Compound	Case	Theory	Remark	Result
SiGe (F-43m) at 6.25% Al occupancy of the Si site (1.5×10²¹ Al atoms per cm³)	ordered-alloy model without spin-orbit coupling, periodic arrangement of neutral dopant atoms, undoped bulk r2SCAN cell dimensions	LAK on r2SCAN geometries	the same calculation in HSE06 missed its lab check	optical m* for p-type carriers 0.370 m_e; Drude plasma frequency 2.34 eV
an isolated pair of neutral O and Cu atoms	lowest electronic state found, relative to the separate atoms	scalar-relativistic CCSD(T)	not checked against measurements	interaction energy at a separation of 0.125 Å 11085.3 eV; interaction energy at a separation of 0.15 Å 7988.3 eV; interaction energy at a separation of 0.2 Å 4519.3 eV; interaction energy at a separation of 0.25 Å 2808.8 eV; interaction energy at a separation of 0.3 Å 1880.5 eV; interaction energy at a separation of 0.35 Å 1311.3 eV
amorphous InGaZnO4 (cooled at 3 K/ps)	H atom (neighbours In at 1.97 Å (which has 5 O), In at 2.03 Å (6 O); nearest O at 2.55 and 2.55 Å) at an O vacancy holding two H (charge 0; as two H on metals; the missing O was bonded to 3 In and 1 Zn; nearest metals Zn at 1.9 Å, In at 2.2 Å, In at 2.2 Å, In at 2.3 Å and Ga at 3.1 Å)	HSE06 on r2SCAN geometries	such values missed their lab check, which had only other elements; a learned potential made the glass	electric quadrupole coupling constant C_Q of the ²H nucleus 0.048 MHz; η (EFG) 0.19
Si–Ge oxidation reaction between HO2⁻ and the Si(GeH3)F2–GeH3 molecular cluster model of SiGe in aqueous solution	extra explicit H2O: 3, etchant: 1 mol/L, reaction type: multistep oxidation	ωB97M-V/SMD//B3LYP-D4	this method missed its lab check; another path, with a much lower barrier, may be taken instead; ωB97M-V's barriers for Ge and SiGe are far above those from measured etch rates	Gibbs free energy barrier at 25 °C (largest rise from the reactants or any preceding minimum) 28.0 kJ/mol; log₁₀(k_TST/s⁻¹) per bond (25 °C, [etchant] = 1 M) 7.9
pristine (001) facet of C54-type TiSi2	surface Ti atom (bonded to H and 8 Si; level with the adsorbate-free surface's top heavy atom) beside intact adsorbed SiHMe3, at a coverage of 0.64/nm²	PBEsol ΔSCF on r2SCAN+rVV10 geometries	its lab check passed, but had no case like this; the thin slab distorts; the surface is metastable, as it has a lower form; at best metastable, as a reacted form is lower	titanium 2p3/2 core-electron binding energy shift (ΔCEBE) from the same level in the substrate 0.40 eV
orthorhombic CuSe2	at the r2SCAN equilibrium geometry, lattice constants ordered c < a < b	r2SCAN + SOC	-	ballistic conductance per unit area across the (111) plane 0.553 ×10¹⁵ S/m²
P21/c monoclinic ZrO2 with cation-site Al (12.5%) and anion-site F (6.25%)	0 GPa, Zr28Al4O60F4 quasirandom supercell, single configuration	r2SCAN+rVV10	not checked against measurements	pseudocubic lattice parameter, shortest axis 5.097 Å; length of the middle pseudocubic axis 5.120 Å; largest pseudocubic lattice parameter 5.349 Å
gas-phase reaction IrF6 + HCOOH → Ir(HCOO)F5 + HF	-	transition-state theory with Eckart tunneling on PW6B95-D3(BJ)//ωB97X-D3(BJ)	the same calculation in ωB97M-V missed its lab check on rates; strong spin-orbit coupling is left out	log₁₀ of the second-order rate constant (cm³ molecule⁻¹ s⁻¹) in the infinite-pressure limit at 100 °C -30.8; log₁₀ of the second-order rate constant (cm³ molecule⁻¹ s⁻¹) in the infinite-pressure limit at 200 °C -26.9; log₁₀ of the second-order rate constant (cm³ molecule⁻¹ s⁻¹) in the infinite-pressure limit at 300 °C -24.2; log₁₀ of the second-order rate constant (cm³ molecule⁻¹ s⁻¹) in the infinite-pressure limit at 400 °C -22.4